According to ωB97M-V/SMD//B3LYP-D4, Ge-Si bond breaking by H2O, with assistance from NH3, in the water-solvated GeH(SiH3)(OH)-SiH3 cluster model of SiGe (3 further explicit waters, etchant at 1 mol/L, associative path) (remark: this method missed its lab check; ωB97M-V's barriers for Ge and SiGe are far above those from measured etch rates) has a ΔG‡ at 25 °C (maximum rise in G from the reactants or any prior minimum) of 124.5 kJ mol⁻¹, a log₁₀(k_TST/s⁻¹) per bond (25 °C, [etchant] = 1 M) of -9.0 and a decimal logarithm of the second-order Eyring rate coefficient per bond in dm³ mol⁻¹ s⁻¹ at 25 °C and infinite dilution of -9.0. According to DD-r²SCAN, the Ge–vacancy complex (GeSi–VC) in 4H-silicon carbide (on the hexagonal site of Si and the quasi-cubic site of C, net spin 0 μB at charge +2 and 1 μB at charge +1) (remark: such values missed their lab check) has a luminescence band width at 0 K for capture of a hole by the defect with charge +1 of 0.40 eV.